First-principles data

Task: estimate the PBE0-D3(BJ) result for the gas-phase reaction Hf(NMe2)3(OPh) → Hf(NMe2)3 + OPh.
Answer: Hf-O distance to the leaving ligand in the reactant 1.966 Å, total Wiberg-Mayer bond order to the leaving ligand 0.82, relaxed force constant of the bond that breaks 294 N/m, Bader charge on the leaving ligand in the reactant -0.72 e and electronic dissociation energy to unrelaxed fragments 472 kJ/mol

Task: estimate the PBE0-D3(BJ) result for the gas-phase reaction Hf(OEt)4 → Hf(OEt)3 + OEt.
Answer: Hf-O distance to the leaving ligand in the reactant 1.918 Å, total Wiberg-Mayer bond order to the leaving ligand 0.96, relaxed force constant of the bond that breaks 390 N/m, Bader charge on the leaving ligand in the reactant -0.67 e and electronic dissociation energy to unrelaxed fragments 505 kJ/mol

Q: What does PBE0-D3(BJ) give for the gas-phase reaction Hf(OiPr)4 → Hf(OiPr)3 + OiPr?
A: The Hf-O distance to the leaving ligand in the reactant is 1.920 Å, the total Wiberg-Mayer bond order to the leaving ligand is 0.97, the relaxed force constant of the bond that breaks is 378 N/m, the Bader charge on the leaving ligand in the reactant is -0.67 e and the electronic dissociation energy to unrelaxed fragments is 513 kJ/mol.

Q: What does PBE0-D3(BJ) give for the gas-phase reaction HfCl2(OiPr)2 → HfCl2(OiPr) + OiPr?
A: The Hf-O distance to the leaving ligand in the reactant is 1.879 Å, the total Wiberg-Mayer bond order to the leaving ligand is 1.10, the relaxed force constant of the bond that breaks is 447 N/m, the Bader charge on the leaving ligand in the reactant is -0.60 e and the electronic dissociation energy to unrelaxed fragments is 538 kJ/mol.

Q: What does PBE0-D3(BJ) give for the gas-phase reaction HfCp(OtBu)3 → HfCp(OtBu)2 + OtBu?
A: The Hf-O distance to the leaving ligand in the reactant is 1.920 Å, the total Wiberg-Mayer bond order to the leaving ligand is 1.00, the relaxed force constant of the bond that breaks is 359 N/m, the Bader charge on the leaving ligand in the reactant is -0.66 e and the electronic dissociation energy to unrelaxed fragments is 504 kJ/mol.